RPBE on r2SCAN geometries predicts that the recoil ejection of F from the surface of rearranged form of amorphous HfO2 with F (kick along the outward normal to the F atom, which has 2 F-Hf bonds to the surface and lies 1.66 Å below the highest atom, 1.19 nm² cell at 0 K) (remark: not checked against measurements; a learned potential made the glass) has an energy cost of removing a neutral fluorine atom with all atomic positions fixed of 7.03 eV.
PBEsol on r2SCAN geometries gives the recoil ejection of AlF from the surface of AlN(0001) with 75% of a monolayer of F, counted per top Al atom (AlF with its bridging ligands kicked collectively along the outward normal, 3 Al–N + 1 Al–F + 1 F–Al bonds to the surface, Al depth 1.69 Å below the top atom, cell area 1.00 nm², 0 K) (remark: not checked against measurements) a rigid separation energy of neutral AlF from the surface (no atoms relaxed) of 11.54 eV.
DFT-r2SCAN predicts that the recoil ejection of Ru from the surface of (0001)-oriented ruthenium with 7.9 × 10¹⁴ oxygen atoms/cm² added to its bare surface (Ru pushed directly away from the surface along its normal, 9 Ru-Ru and 2 Ru-O bonds holding it, 1.16 Å beneath the uppermost atom, 0.76 nm² cell at 0 K) (remark: this method missed its lab check on differences between elements' cohesive energies) has an energy cost of removing a neutral ruthenium atom with all atomic positions fixed of 8.91 eV.
PBEsol on r2SCAN geometries predicts that the recoil ejection of O from the surface of fluorinated α-Al2O3(0001), with 15.3 bridging F per nm², then modified (O replaced by 2 F: 0.7 per nm²) (O sitting 4.54 Å below the top atom, 3-fold coordinated to substrate Al, kicked straight out along the normal, lateral cell area 1.37 nm², 0 K) (remark: not checked against measurements) has an energy cost of removing a neutral oxygen atom with all atomic positions fixed of 10.26 eV.
DFT-r2SCAN gives the recoil ejection of GaF from the surface of non-crystalline InGaZnO$_4$ with OH, rearranged, then with added HF at an areal density of 0.9 nm⁻² (GaF recoiling as a unit along the outward normal, bound to the surface by 4 Ga–O bonds, its Ga initially 1.70 Å below the uppermost atom, 1.16 nm² supercell at 0 K) (remark: not checked against measurements; a learned potential made the glass) a rigid separation energy of neutral GaF from the surface (no atoms relaxed) of 8.63 eV.
DFT-r2SCAN predicts that the recoil ejection of Br from the surface of bare p(2×2) buckled-dimer (100) surface of silicon modified by adding 10.2 bromine atoms per square nanometer (T = 0 K, cell area A = 1.18 nm², outward recoil ⊥ surface, outermost Br bound to 1 surface Si) (remark: this method missed its lab check on differences between elements' cohesive energies) has an energy cost of removing a neutral bromine atom with all atomic positions fixed of 3.55 eV.
RPBE on r2SCAN geometries gives the recoil ejection of NH3 from the surface of initially bare TiN(100), then modified (added H: 11.2 per nm²) (kick along the outward normal to the group NH3 as a whole, which has 1 N-Ti bond to the surface and whose N lies 0.49 Å below the highest atom, 0.71 nm² cell at 0 K) (remark: not checked against measurements) a rigid separation energy of neutral NH$_3$ from the surface (no atoms relaxed) of 0.68 eV.
r2SCAN+rVV10 on r2SCAN geometries predicts that the recoil ejection of Zn from the surface of clean wurtzite ZnO(10$\bar{1}$0) surface (θ = 50° from the outward normal, φ random over open azimuths, Zn with 3 Zn-O surface bonds sitting 0.34 Å beneath the highest atom, 1.34 nm² cell, T = 0 K) (remark: not checked against measurements) has an energy cost of removing a neutral zinc atom with all atomic positions fixed of 6.67 eV.
DFT-r2SCAN predicts that the recoil ejection of F from the surface of (100)-oriented molybdenum with 1.3 × 10¹⁴ fluorine atoms/cm² added to its bare surface (momentum imparted along the outward normal to the topmost atom, F, held to the surface by 2 F-Mo bonds, 0.79 nm² surface cell at 0 K) (remark: this method missed its lab check on differences between elements' cohesive energies) has an energy cost of removing a neutral fluorine atom with all atomic positions fixed of 5.52 eV.
HSE06 on r2SCAN geometries gives the recoil ejection of Br from the surface of (100) germanium substrate, originally bare with buckled dimers in a p(2×2) pattern, that has taken up 1.6 × 10¹⁴ HBr/cm² (T = 0 K, cell area A = 1.28 nm², outward recoil ⊥ surface, outermost Br bound to 1 surface Ge) (remark: the same calculation in r2SCAN missed its lab check on differences between elements' cohesive energies) an energy cost of removing a neutral bromine atom with all atomic positions fixed of 3.23 eV.
DFT-r2SCAN gives the recoil ejection of AlBr2 from the surface of (110)-oriented aluminum with 8.9 × 10¹⁴ bromine atoms/cm² added to its bare surface (AlBr$_2$ recoiling as a unit along the outward normal, bound to the surface by 2 Al–Br bonds, its Al initially 1.16 Å below the uppermost atom, 0.90 nm² supercell at 0 K) (remark: this method missed its lab check on differences between elements' cohesive energies) a rigid separation energy of neutral AlBr$_2$ from the surface (no atoms relaxed) of 2.82 eV.
DFT-r2SCAN predicts that the recoil ejection of Si from the surface of (10$\bar{1}$0) facet of β-Si$_3$N$_4$, bare before replacement of 2 N by 3 O at 6.0 nm⁻² (Si sitting 2.42 Å below the top atom, 4-fold coordinated to substrate O, kicked straight out along the normal, lateral cell area 1.32 nm², 0 K) (remark: not checked against measurements) has an energy cost of removing a neutral silicon atom with all atomic positions fixed of 20.69 eV.